* reaction MoH2(EtCp)* → MoH(EtCp)* + H* on Mo(110): rev-vdW-DF2 Mo-H distance in the transition state (breaking bond) 2.56 Å, magnitude of the transition state's imaginary frequency (rigid slab) 341 cm-1, net Bader charge on the adsorbate in the transition state -0.62 e, zero-point correction to the forward barrier -0.05 eV